DFT results

| crystal | symmetry | functional | near-Fermi-level density of states (DOS, window half-width ≈ 0.4 eV) [states/eV per atom] | largest local magnetic moment (spin contribution) [Bohr magnetons] |
|---|---|---|---|---|
| MnPtTe | R3m, rhombohedral | r²SCAN | 0.166 | 4.164 |